First-principles data

Q: What does r2SCAN meta-GGA give for TiPtP [P-62m]?
A: The magnetic polarization J is 0.050 T and the spin polarization at the Fermi level is -31 %.

Q: What does r2SCAN+U+rVV10 give for CuAmBr6 (copper americium bromide) [C2/m]?
A: The magnetic polarization J is 0.19 T and the spin polarization at the Fermi level is 100 %.

Q: What does r2SCAN+U give for KCeIn2Br6 (potassium cerium indium bromide) [R3]?
A: The magnetic polarization J is 0.029 T.

Task: estimate the r2SCAN meta-GGA result for intermetallic Mg2Pd6Pt [P4_2/mnm].
Answer: magnetic polarization J 0.043 T and spin polarization at the Fermi level -37 %

Task: estimate the r2SCAN meta-GGA result for intermetallic TiV5W2 [I4/mmm].
Answer: magnetic polarization J 0.25 T and spin polarization at the Fermi level 3 %

Q: What does r2SCAN+U+rVV10 give for Mn3I7Br [P3m1]?
A: The magnetic polarization J is 0.41 T and the spin polarization at the Fermi level is 100 %.

Task: estimate the r2SCAN+U result for BaV2F7 (barium vanadium fluoride) [P2_1/c].
Answer: magnetic polarization J 0.43 T

Q: What does r2SCAN meta-GGA give for intermetallic ScFe4Sn6 [I-42m]?
A: The magnetic polarization J is 0.48 T and the spin polarization at the Fermi level is 5 %.

Q: What does r2SCAN+rVV10 give for C10H18Cu3N4O16P4 [P-1]?
A: The magnetic polarization J is 0.023 T.

Task: estimate the r2SCAN meta-GGA result for NpP2BrO8 [P-1].
Answer: magnetic polarization J 0.12 T

Q: What does r2SCAN meta-GGA give for intermetallic Y2MoRu3 [R-3m]?
A: The magnetic polarization J is 0.082 T and the spin polarization at the Fermi level is -8 %.

Task: estimate the r2SCAN+rVV10 result for VW4Se10 [R3m].
Answer: magnetic polarization J 0.037 T and spin polarization at the Fermi level -48 %

Q: What does r2SCAN+rVV10 give for EuGdAgTe3 (europium gadolinium silver telluride) [P2_1/m]?
A: The magnetic polarization J is 0.88 T and the spin polarization at the Fermi level is 100 %.

Q: What does r2SCAN+rVV10 give for Rb2U2TiS6 (rubidium uranium titanium sulfide) [C2/m]?
A: The magnetic polarization J is 0.23 T and the spin polarization at the Fermi level is 100 %.

Task: estimate the r2SCAN+U result for Ca2BeMnO5 (calcium beryllium manganese oxide) [Cmc2_1].
Answer: magnetic polarization J 0.37 T

Q: What does r2SCAN+U give for CsIn2PuCl6 (cesium indium plutonium chloride) [C2]?
A: The magnetic polarization J is 0.15 T.